Calculated properties

Task: estimate the SevenNet-0 (machine-learned potential) result for Fe$_4$Ni$_3$Pt$_3$Cu$_2$ (space group #139) (remark: doubtful: it relaxed to a cell whose proportions differ from the given one's by over 8%).
Answer: Hill-averaged shear modulus G$_H$ 34.90 GPa, VRH Young's modulus 96.27 GPa, highest Γ-point phonon frequency of the simulation cell 238.8 1/cm, Fe$_2$Ni$_3$Cu–Fe$_2$Pt$_3$Cu mixing energy (P4/mmm endmembers as reference) 18.35 meV atom⁻¹, Voigt-Reuss-Hill Poisson ratio ν$_{VRH}$ 0.379 and longitudinal sound speed in the polycrystalline material 3.852 km s⁻¹